| Crystal | Symmetry | Case | observed | Method | Calculated E_gap [eV] |
|---|---|---|---|---|---|
| monoclinic ZrSn3S8 (zirconium tin sulfide) | Cm, no. 8 | - | - | r²SCAN-L | 0.51 |
| monoclinic UCd2O5 (uranium cadmium oxide) | C2/c, no. 15 | +2% (001) biaxial strain | - | HSE06 | 3.85 |
| AgCd2GaS4 | Pmn21 | -3.6% uniaxial strain along [001] | unstrained AgCd2GaS4 (orthorhombic, Pmn21): optical gap 2.15 eV (300 K) | HSE12s | 2.47 |
| triclinic C16H11BrO | P1, no. 1 | - | - | LDA | 2.10 |